Simulation summary

YAgSn2 (space group P4/mmm), (111) surface by r²SCAN → vacuum work function 4.01 eV
Cd(pyrazine)2NbOF5 at −2% strain by our DFT code (PBE-D4) → largest free sphere diameter Df 4.14 Å, −ΔE_ads(CO2) 42.0 kJ mol⁻¹, −ΔE_ads(C2H2) 47.3 kJ mol⁻¹, binding energy of xenon 36.8 kJ mol⁻¹
NiRuP (space group F-43m, cubic) by r²SCAN → average volume per atom 12.7 Å³/atom
YMgI5 (space group I4/m, tetragonal) by r²SCAN+rVV10 → formation energy from the elements -1.36 eV atom⁻¹
Rh on Ru(0001) at −0.2% strain and 190 °C by VASP (RPBE) → d-band center relative to the Fermi level -1.91 eV, E_exch with layer 2 (minimum) 0.35 eV, CO adsorption energy E_ads -1.37 eV, C–O stretch frequency of on-top CO 2034 cm-1
HfO2: monoclinic HfO2 with 1 Ag, 1 F and 1 H added, in charge state +2, structure a313de by our DFT code (PBEsol) → energy relative to the initial configuration 0.24 eV
ScAl2N3 (space group Cmc21) by HSE → calculated smallest valence-to-conduction band separation at the same k-point 4.18 eV
BaBe3O4 (space group P-62c) by HISS → calculated Eg (HISS) 6.64 eV, calculated difference between the lowest direct and fundamental band gaps (E_dir − Eg) in HISS 0.10 eV
Na3RhF6 (space group P21/c, monoclinic) by r²SCAN+rVV10 → average volume per atom 12.2 Å³/atom
LiCuTa2S4 (space group R-3m, rhombohedral) by r²SCAN → formation energy from the elements -1.16 eV atom⁻¹
tau-Ni21Sn2B6 by r²SCAN → average volume per atom 9.9 Å³/atom
PdP2 (space group C2/c) by r²SCAN → formation energy from the elements -0.50 eV atom⁻¹
Ni3VS4 (space group P-43m, cubic) by GGA-PBE → net spin moment 0.26 μ_B/atom
RhCu2Be2 (space group P4/mmm, tetragonal) by r²SCAN → density ρ 7.88 g cm⁻³, E_hull (compound itself excluded from the hull) 39 meV/atom, cohesive energy Ec 4.49 eV atom⁻¹, density of states at the Fermi level 0.26 per eV per atom
ZrPdP (space group Pnma, orthorhombic), (210) face by RPBE (remark: on (210), nearest to P and Zr) → RPBE energy barrier for dissociative chemisorption of N2(g) 2.23 eV, RPBE energy barrier for N2 dissociation from the molecularly adsorbed state 2.57 eV, DFT-RPBE transition state energy for dissociative chemisorption of N2 2.23 eV
AlIn3P4 (1.15 µm, 1e15 cm⁻³ doping) by GGA-PBEsol → formation energy with respect to the binary compounds 7.5 meV/atom